At the r²SCAN level, ZnAl₅ (Amm2, no. 38) shows a Zn 3d PDOS per atom integrated over occupied states of 9.9, a barycentre of the filled part of the Zn 3d band referenced to the Fermi energy of -7.95 eV, an Al 3p PDOS per atom integrated over occupied states of 2.2 and a barycentre of the filled part of the Al 3p band referenced to the Fermi energy of -4.57 eV. According to r²SCAN+rVV10, gold(III) iodide (AuI₃) (P1̄, no. 2) has an Au 5d PDOS per atom integrated over occupied states of 9.4, a centroid of the occupied Au 5d PDOS (E_VBM = 0) of -4.27 eV, an I 5p PDOS per atom integrated over occupied states of 5.2 and a centroid of the occupied I 5p PDOS (E_VBM = 0) of -2.03 eV.